| Crystal | Case | Theory | Remark | μ_cell(after adsorption) − μ_cell(before adsorption), positive for the positive end outward [e Å] | Zero-point energy (ZPE) contribution to the adsorption energy [eV] | Entropy change on adsorption (harmonic approximation, 250 °C, 1 bar) [J/(mol K)] |
|---|---|---|---|---|---|---|
| methylated amorphous SiO2 with 2.8 Si-CH3/nm² and 1.4 OH/nm² (model of SiOCH) | Si2Cl6 adsorbed, lateral cell area: 1.45 nm² | r2SCAN+rVV10 | one patch of a glass that a learned potential made; the slab may have a lower form | -0.01 | 0.01 | -170 |